Computed values

We ran HSE06 ΔSCF on an O atom (bonded to 2 Si at 1.61 to 1.65 Å with an angle of 134°; 3.4 Å from the defect's centre; 1.3 Å into the amorphous SiO2 from the interface) at a Ge dangling bond (backed by two Si and one Ge) (charge -1; 0.7 Å into the Si0.5Ge0.5 from the interface) in a stack of SiO2 on strain-relaxed Si0.5Ge0.5(001) (remark: atoms' shifts narrowly missed their lab check; one small model of the interface; the alloy is an ordered stand-in) and found that its defect-induced shift in the O 1s binding energy of the same atom is -0.77 eV.

We ran BEEF-vdW on rev-vdW-DF2 geometries on an ordered monolayer of the phosphonic acid C11H26NO3P (R-PO(OH)2 → RPO3H* + ½ H2, R = 11-aminoundecyl) on bare Al(111) substrate (remark: this kind of calculation missed its lab check) and found that its most stable coverage by energy per molecule (among 3.63, 4.15 and 4.84) is 3.63 molecules/nm².

We ran harmonic transition-state theory on r²SCAN+rVV10//rev-vdW-DF2 on the reaction MoCp2Cl2* → Mo(cyclo[CCHCHCHCH])CpCl2* + H* on Mo(110) precovered with 3.4 C2H5 per nm² (1.75 nm² cell) (remark: the same calculation in rev-vdW-DF2 missed its lab check on clean surfaces' barriers; any barrier to entering the layer is left out; may be too fast, as any rise to the separated fragments isn't counted; further bonds break past the saddle) and found that its log10(reaction probability per collision from the gas) at 300 °C, site blocking by the layer ignored is 0.0.

We ran r²SCAN with half a core hole on an O atom (neighbours Ga at 1.85 Å (which has 4 O), In at 2.02 Å (5 O), In at 2.08 Å (5 O)) in low-density amorphous InGaZnO4 (5.24 g/cm³) (defect-free, melt-quenched sample 6, broadened by 1 eV, energy scale aligned to the experimental peak of ZnO) (remark: such values missed their lab check; a learned potential made the glass) and found that its rising-edge energy at 0.25 Mb in the O K-edge absorption spectrum is 531.75 eV, its center of gravity of the O K-edge absorption from 528 to 548 eV is 538.86 eV, its O K-edge XANES peak energy (peak 1 of 2) is 533.1 eV and its absorption peak position E_peak at the O K edge (peak 2 of 2) is 538.8 eV.

When silver substituting for zinc in MgZn7Se8 (space group F-43m) (ordered alloy, Wyckoff 4b, NN: 4 Se, d_avg = 2.47 Å, growth limit of lowest defect formation energy, Δμ(Ag) = -0.18 eV, Δμ(Zn) = -1.66 eV vs. elements) is calculated with r²SCAN with HSE06 band edges + a polaron self-interaction correction (remark: not checked against measurements), the defect formation energy of the 0 charge state for E_F at the valence band edge is 0.73 eV.

When hafnium(IV) carbide(111) (space group Fm-3m) (step-cut slab, t = 16.1 Å, 2D cell parameters 6.56 Å, 6.56 Å and 60°, on one side, Hf at 1.79 Å inward of the atom nearest the vacuum) is calculated with DFT (r2SCAN) (remark: r2SCAN probably overstates the clean faces' magnetism; may depend on the slab's thickness), the partial charge from Bader analysis is 1.69 e, the closest Hf-C contact is 2.239 Å and the atomic magnetic moment is 0.22 Bohr magnetons.

We ran r²SCAN+rVV10 on the reaction O-Co(C5H5)* + N2H4 → O-Co(NHNH2)* + CpH (co-reactant's ligand exchange; following O-H* + CoCp2 → O-Co(C5H5)* + CpH; the grafted Co is bonded to one O and one OH of the surface) on α-cristobalite SiO2(101) terminated by 4.9 non-geminal single silanol groups per nm² (1.63 nm² slab cell) (remark: this method missed its lab check on barriers; a lower path may exist; a spin crossing wasn't calculated; its electronic state is in doubt; other bonds change too; the reference surface isn't in its lowest form) and found that its overall activation energy, largest rise from any state to a later one, with desorption included is 1.91 eV.

When Si3Ge:Sb (P-4m2, [Sb] = 1.9×10²⁰ cm⁻³, 0.521% of Si sites) (ordered alloy, neutral dopants (periodic supercell), site neighbored by 2 Si and 2 Ge, pristine r2SCAN lattice, site symmetry mm2, spin-orbit coupling excluded) is calculated with DFT (r2SCAN) (remark: the same calculation in HSE06 missed its lab check; another form is close in energy, and other methods may prefer it), the electron optical mass parallel to c for the rigid-band host at equal carrier concentration is 0.311 m₀ and the m_opt,⊥c (undoped host, RBA, matched electron concentration) is 0.581 m₀.

We ran PBE0-D3(BJ)/SMD//B3LYP-D4 on the reaction in which HOCl oxidises the Ge–Ge bond of the germanium model fragment GeH2(GeH3)-GeH3 in an aqueous medium (microsolvated by 3 additional waters, 1 mol/L etchant, concerted oxidation) (remark: this method missed its lab check; B3LYP-D4 and ωB97M-V disagree, so the saddle may be misplaced; only the oxidant's O transfer was searched, and its Cl transfer may be much faster; ωB97M-V's barriers for Ge and SiGe are far above those from measured etch rates) and found that its base-10 logarithm of the per-bond Eyring rate in s⁻¹ at 25 °C and an etchant concentration of 1 mol L⁻¹ is -7.8.

When a calcium vacancy defect in α-calcium difluoride (spin magnetic moments of 1 and 0 μB in charge states -1 and -2, respectively) is calculated with DD-r²SCAN (remark: one vibration describes it poorly; from an extrapolated curve; such barriers missed their lab check, and real ones can be far lower), the E_b,p (classical, CC diagram, q = -2 before capture) is 0.31 eV.

We ran DFT (r2SCAN) on Cu3Sn (space group Pmmn) (D0a structure, axes b < c < a, in shear on (001) along [010], other stresses relaxed) and found that its stored elastic energy under 14% shear deformation is 41.2 meV atom⁻¹ and its stored elastic energy under 17.5% shear deformation is 48.1 meV atom⁻¹.

When a Hf atom (in Cl3Hf; bonded to 3 Cl, and to 2 O of the surface) of reacted HfCl4 (split into Cl3HHfO (with OH from the slab, on O) and Cl (on Ge)) on Ge(100)-(2×1), with one OH and one H on each dimer, and every OH on the same side of the row (coverage 0.78 per nm²) is calculated with HSE06 ΔSCF on r²SCAN+rVV10 geometries (remark: its lab check passed, but had no case like this; its calibration, in a metal, may not carry over; other products may be lower; less sure, as electrons probably drifted into a level that the hole pulls down; less sure for a transition metal in a compound), the Hf 4f7/2 BE (vs. E_vac of the adsorbate-free surface, one-point calibration to experiment) is 21.77 eV.

We ran harmonic transition-state theory on RPBE//rev-vdW-DF2 on the reaction HCOOH* → CHOH* + O* on Ru(0001) precovered with 2.0 CH2CHCHCH2 per nm² (1.02 nm² cell) and found that its log10 of the rate constant of the forward reaction in s⁻¹ at 200 °C is 1.7, its log10 of the rate constant of the forward reaction in s⁻¹ at 300 °C is 3.5 and its log10 of the rate constant of the forward reaction in s⁻¹ at 400 °C is 4.8.

We ran DFT (r2SCAN) on an O atom (bonded to 4 In; 2.96 Å from the defect) at interstitial H (charge +1; as a hydroxyl; nearest metals Zn at 2.5 Å, In at 2.8 Å, In at 2.9 Å, In at 2.9 Å and In at 3.0 Å) in amorphous In-Ga-Zn oxide (In:Ga:Zn = 10:1:1) (remark: not checked against measurements; a learned potential made the glass; without the cell's charged background, about 0.2 eV higher per unit of positive charge; with the core hole its sign may differ) and found that its initial-state ΔBE(O 1s) vs. the O mean in the defect-free film is 0.30 eV and its O 1s BE shift (initial state only, same atom, defective minus pristine) is 0.20 eV.

When Nb on Al's site in ScAl (space group Pm-3m) (rich limits set by the pure elements or spontaneous vacancies, ignoring other compounds) is calculated with PBEsol on r²SCAN geometries (remark: not checked against measurements), the Nb impurity formation energy in the Sc-rich limit, referenced to bulk Nb is -0.53 eV and the Nb impurity formation energy in the Al-rich limit, referenced to bulk Nb is 0.41 eV.

When the sulfur-calcium pair (S_O–Ca_Hf) in monoclinic hafnium(IV) oxide (space group P2_1/c) (charge -1, spin 1/2, on the O site with 3 Hf at a mean 2.08 Å, about C1 symmetry, nucleus: O with 3 Hf at 2.05 to 2.25 Å and 1 S at 2.35 Å, 2.35 Å from the atom with the most spin) is calculated with hybrid DFT (HSE06) (remark: this charge is never the stable one), the ¹⁷O HFC principal value A_ii (lowest in magnitude) is -11.0 MHz, the intermediate-magnitude principal value of the ¹⁷O hyperfine tensor is -11.8 MHz, the principal component of A(¹⁷O) with the largest absolute value is -147 MHz and the core spin-polarisation contribution to A_iso(¹⁷O) is 38.7 MHz.

We ran RPBE on r²SCAN geometries on vacancy-mediated calcium diffusion in OsAl (space group Pm-3m) (substitutional on the Os site, paired with V_Os) (remark: not checked against measurements; an upper bound; activation energies built on it missed their lab check) and found that its E_m (3D) is 2.73 eV and its E_saddle,max (solute hops) − E_min (solute–vacancy pair) is 0.66 eV.

When Y,V co-doped antipolar orthorhombic Pbca HfO2 with 6.25% Y and 6.25% V on the cation sites (fully relaxed Hf28Y2V2O64 supercell, one special quasi-random structure) is calculated with HSE06 on r²SCAN+rVV10 geometries (remark: not checked against measurements), the energy above the polar orthorhombic phase (Pca2_1) is 11.9 meV per formula unit.

When the reaction Si2Cl6* → SiCl2SiCl3* + Cl* on Co/Si-terminated CoSi(100) precovered with 2.6 CH2CHCH2 per nm² (1.17 nm² cell) is calculated with harmonic transition-state theory on RPBE//rev-vdW-DF2 (remark: may be too fast, as any rise to the separated fragments isn't counted), the log10(reaction probability per collision from the gas) at 300 °C, site blocking by the layer ignored is -14.6.

When the aqueous oxidation of the Si-Si bond of SiF3-SiH2PH2 (a cluster model of phosphorus-doped silicon) by HO2⁻ (stepwise oxidation mechanism, 3 additional explicit waters, etchant concentration 1 mol/L) is calculated with LC-ωPBE-D3(BJ)/SMD//B3LYP-D4 (remark: this method missed its lab check), the maximum Gibbs energy rise from the reactants or any minimum to a later transition state at 25 °C is 51.2 kJ mol⁻¹ and the base-10 logarithm of the per-bond Eyring rate in s⁻¹ at 25 °C and an etchant concentration of 1 mol L⁻¹ is 3.8.

When an O atom (bonded to 1 In and 2 Ga; 2.36 Å from the defect) at an O vacancy (charge +2; the missing O was bonded to 1 In and 2 Ga; nearest metals Ga at 1.9 Å, Ga at 2.1 Å, In at 2.4 Å, In at 3.4 Å and In at 3.6 Å) in amorphous In-Ga-O with In:Ga = 1:1 is calculated with LAK on r²SCAN geometries (remark: such values missed their lab check; a learned potential made the glass), the ¹⁷O NMR quadrupolar coupling parameter C_Q is 5.66 MHz.

When Sr/W co-substituted HfO2 (monoclinic, P21/c) with cation fractions of 6.25% and 6.25%, respectively (fully relaxed Hf28Sr2W2O64 supercell, one special quasi-random structure) is calculated with hybrid DFT (HSE06) (remark: not checked against measurements), the calculated E_gap (counting any defect levels) is 3.93 eV.

We ran binary-encounter-Bethe (BEB) theory on G0W0 levels//ωB97X-D3(BJ) on gaseous SrH2 (name: strontium dihydride) (remark: this method missed its lab check) and found that its maximum total electron-impact ionization cross section is 7.29 Å².

We ran DD-PBE0 on HSE06 geometries on Zn on Sn's site next to interstitial H in rutile SnO2 (space group P42/mnm) (charge 0, spin 1/2, about C1 symmetry, nucleus: Sn with 6 O at 2.05 to 2.08 Å, 4.85 Å from the atom with the most spin) (remark: the isotropic part lacks core polarization) and found that its a_iso(¹¹⁹Sn) is 12.0 MHz and its anisotropic part (A∥ − a)/2 of the ¹¹⁹Sn hyperfine interaction is -1.07 MHz.

When SiMe3Cl adsorbed on GaN(0001), with three F for every four top Ga atoms (coverage 0.95 × 10¹⁴ cm⁻², molecular state) is calculated with r²SCAN+rVV10 (remark: the slab has an unscreened polarization field; at best metastable, as a reacted form is lower in r2SCAN+rVV10; a bond of the surface opens), the shortest adsorbate–surface Cl–Ga distance is 2.35 Å, the shortest adsorbate–surface C–Ga distance is 2.32 Å, the largest Δr(Si–Cl) upon adsorption is 0.132 Å, the largest Δr(Si–C) upon adsorption is 0.030 Å and the largest Δr(C–H) upon adsorption is 0.014 Å.

When gaseous BMe2(hfac) (name: (hexafluoroacetylacetonato)dimethylborane) is calculated with ωB97M-V without VV10//ωB97X-D3(BJ), the μ is 1.68 D.

When InAlP2:Mg (P-4m2, [Mg] = 6.8×10²⁰ cm⁻³, 6.25% of In sites) (atomically ordered alloy, neutral dopants on a regular lattice, r2SCAN cell of the dopant-free crystal, SOC off) is calculated with DFT (r2SCAN) (remark: the same calculation in HSE06 missed its lab check), the optical effective mass of the undoped host at the same hole concentration in the rigid-band approximation is 0.661 m₀ and the unscreened plasma energy of the undoped host in the rigid-band approximation at the same hole concentration is 1.19 eV.

We ran rev-vdW-DF2 on SiH3SiHSiH3 on Si-terminated TaSi2(10-12) with 6.5 I atoms per nm² preadsorbed (simulation cell of 1.53 nm² in the surface plane) (remark: the surface itself rearranges; the layer rearranges into a higher form than its reference, and a lower one may exist; an adsorbate has partly split; the search may have missed a lower arrangement of the layer) and found that its nearest-neighbour distance from adsorbate Si to surface Si is 2.30 Å, its shortest Si-Ta distance (adsorbate Si, surface Ta) is 2.63 Å, its shortest H-Ta distance (adsorbate H, surface Ta) is 1.86 Å, its max. Si-H bond length (adsorbate) is 1.76 Å and its longest silicon-silicon bond length in the adsorbate is 2.69 Å.

We ran DFT (r2SCAN) on titanium disilicide (space group Cmcm) (C49, axes ordered a < c < b, (010)[001] shear, other stress components relaxed) and found that its lowest Christoffel eigenvalue ρv² over all propagation directions at 17.5% shear strain is 12.2 GPa.

When the nitrogen-chlorine pair (N_S–Cl_S) in 2H-moly disulfide (2H polytype, at the measured lattice, charge -1, Cs symmetry, local vibrational mode: the 3rd highest of 4) is calculated with hybrid DFT (HSE06), the harmonic wavenumber is 552 cm⁻¹.

When the gas-phase reaction e + TaCl4(NiPr2) → TaCl3(NiPr2) + Cl⁺ + 2e is calculated with PBE0-D3(BJ)//ωB97X-D3(BJ) (remark: not checked against measurements), the thermochemical onset at 0 K is 16.63 eV.

We ran transition-state theory with Eckart tunneling on ωB97M-V//ωB97X-D3(BJ) on the gas-phase reaction CoCp(CO) + Si(OOH)(OSiH3)3 → CoH(OOSi(OSiH3)3)Cp(CO) (second reactant: a molecular model of a hydroperoxide; surface modeled: silica) (remark: not checked against measurements; needs a change of spin, so may be far slower) and found that its log10(k_∞/cm³ molecule⁻¹ s⁻¹) at 100 °C on the singlet surface is -27.1, its log10(k_∞/cm³ molecule⁻¹ s⁻¹) at 200 °C on the singlet surface is -25.3, its log10(k_∞/cm³ molecule⁻¹ s⁻¹) at 300 °C on the singlet surface is -24.0 and its log10(k_∞/cm³ molecule⁻¹ s⁻¹) at 400 °C on the singlet surface is -23.1.